Calculated properties

formula; space group; system; theory; result
CsC2N3; Pbcm; -; r²SCAN; "crystal density 2.65 g/cc; formation energy with respect to competing phases 124 meV atom⁻¹; cohesive energy Ec 5.17 eV/atom"
ZrAu3; Pmmn; (011) surface; r2SCAN+rVV10; work function φ 4.97 eV
Er2CuGa; P4/mmm; (102)-oriented surface; RPBE; energy of hydrogen adsorption with the revised Perdew–Burke–Ernzerhof (RPBE) functional -0.58 eV
Ti4C3N; R-3m; -; r2SCAN+rVV10; E_f -1.29 eV/atom